Simulation summary

DFT-PBEsol predicts that BiLi6Sb in P4/mmm, tetragonal has a density ρ of 4.365 g cm⁻³, a mean nearest-neighbor separation of 2.836 Å, a mean bond length at the Sb site for 8-fold coordination of 2.827 Å and a mean bond length at the Bi site for 8-fold coordination of 2.861 Å.